Computed values

Task: estimate the r2SCAN result for Ge2C (Cmmm) (no spin).
Answer: formation enthalpy 0.1 eV per atom

Task: estimate the r2SCAN result for TaFe4SrBa3RbO13 (P63mc).
Answer: formation enthalpy -2.5 eV per atom

Q: What does r²SCAN+U give for Fe9F31 (Amm2)?
A: The formation enthalpy is -2.4 eV per atom.

Task: estimate the r2SCAN result for Cr5Mg2C3 (P21/m).
Answer: formation enthalpy 0.1 eV per atom